DFT results

r2SCAN+rVV10 run on monoclinic ZrO2 (space group P21/c) in which aluminum substitutes for 12.5% of the cations, filling one by one consecutive cation layers normal to b of the polar phase, and 3.12% of the oxygen sites are left empty to compensate, variable-cell relaxation to zero stress, Zr28Al4O62 supercell (remark: not checked against measurements; the polar phase is strongly distorted; the monoclinic phase is strongly distorted) finished: energy relative to the polar Pca21 phase = -31.5 meV per formula unit
PBEsol run on tetragonal P42/nmc ZrO2 with Sc and W substituting 12.5% and 6.25% of the cations, respectively, 0 GPa, Zr26Sc4W2O64 quasirandom supercell, single configuration (remark: the same calculation in r2SCAN+rVV10 missed its lab check) finished: energy relative to the polar Pca21 phase = -0.7 meV per formula unit